Simulation summary

V4O7F5 (P1, no. 1) | r²SCAN+U | isochoric specific heat at 298 K: 0.725 J/(g K)
BaNiTeO6 (P312) | r²SCAN+U | isochoric specific heat at 298 K: 0.389 J/(g K)